Computed values

r²SCAN + spin-orbit coupling predicts that BaLa2CdO5 (I4/mcm) has a hole-band spin splitting of 0.00 meV, a k-linear spin-splitting coefficient of the valence band of 0.00 eV Å, a spin splitting Δ_CB of 0.00 meV and a conduction-band spin-splitting constant α of 0.00 eV Å.
DFT (r2SCAN) gives antiperovskite Pr3AlC (Pm-3m) an imaginary part of the interband dielectric function at 3 eV of 11 and an imaginary part of the interband dielectric function at 5 eV of 4.5.
r²SCAN+rVV10 predicts that C5H4BrNO (Pna21) has a K/μ of 2.37, a longitudinal speed of sound of 3.24 km/s, a v_t of 1.69 km/s, a Debye-averaged speed of sound of 1.89 km/s, a Debye temperature θ_D of 248 K and a minimum phonon thermal conductivity of 0.72 W m⁻¹ K⁻¹.
DFT (r2SCAN) predicts that Li3CmBi2 (P-3m1) has a Cm local moment m_Cm of 6.93 Bohr magnetons and a Bi atomic magnetic moment μ(Bi) of -0.04 Bohr magnetons.
DFT (r2SCAN) gives Sc12Co5Te (Immm) a μ_0M of 0.027 T and a P(E_F) of 50 %.
DFT (r2SCAN) predicts that Ni4ZnSi (C2/m) has a mean net atomic charge of Ni from Bader analysis of -0.22 e, a mean net atomic charge of Zn from Bader analysis of 0.30 e and a mean net atomic charge of Si from Bader analysis of 0.59 e.
DFT (r2SCAN) predicts that Hf4NbN5 (I4/m) has a mean net atomic charge of Hf from Bader analysis of 2.10 e, a mean net atomic charge of Nb from Bader analysis of 1.48 e and a mean net atomic charge of N from Bader analysis of -1.97 e.
DFT (r2SCAN) gives Ca3Cu4Si4 (Immm) an optical absorption per unit volume of a small spherical particle in water between 400 and 700 nm of 26 μm²/μm³ and an optical absorption per unit volume of a small spherical particle in water between 700 and 1350 nm of 9.2 μm²/μm³.